Q: What does DFT (r2SCAN) give for trigonal YGa₂Ge₂ [P3̄m1]?
A: The NN Ga–Ge separation is 2.54 Å and the NN Y–Ge separation is 3.03 Å.

Q: What does r2SCAN+rVV10 give for orthorhombic BaLaAgS₃ [Pnma]?
A: The NN Ag–S separation is 2.52 Å, the NN La–S separation is 2.89 Å and the NN Ba–S separation is 3.14 Å.

Q: What does DFT (r2SCAN) give for CaSn(AsO4)2 [C2/m]?
A: The NN As–O separation is 1.64 Å, the NN Sn–O separation is 2.01 Å and the NN Ca–O separation is 2.33 Å.

Q: What does DFT (r2SCAN) give for LaAl2C2 [P-3m1]?
A: The NN Al–C separation is 2.07 Å and the NN La–C separation is 2.85 Å.

Task: estimate the DFT (r2SCAN) result for SrCrSeO6 [C2].
Answer: NN Se–O separation 1.78 Å, NN Cr–O separation 1.83 Å and NN Sr–O separation 2.50 Å

Q: What does DFT (r2SCAN) give for La3Ir8In [R3m]?
A: The smallest iridium–iridium separation d_min is 2.67 Å, the NN Ir–In separation is 3.09 Å and the NN La–Ir separation is 3.09 Å.

Task: estimate the r2SCAN+rVV10 result for Rb2Ge3P3 [C2/m].
Answer: NN Ge–P separation 2.32 Å, NN Rb–Ge separation 3.39 Å and NN Rb–P separation 3.42 Å

Task: estimate the DFT (r2SCAN) result for rhombohedral NbCo₃ [R3̄m].
Answer: smallest cobalt–cobalt separation d_min 2.43 Å and NN Nb–Co separation 2.55 Å